[GGA-PBEsol] Cs2Rb2Mg3CdP4 in Fmm2 (remark: doubtful): total (electronic + ionic) dielectric constant = 12
[DFT-LDA] Au8Sn in I4/mmm, no. 139, at the lattice parameters of Pt8Sn (remark: doubtful): density of states N(E) averaged over approximately EF ± 0.2 eV = 0.256 states/eV per atom
[GGA-PBEsol] TiW3B4 in Pmm2: E_f = -0.6 eV atom⁻¹
[PET-OMAD-S (machine-learned potential)] In5P4As in Imm2: Debye temperature from elastic constants = 277.9 K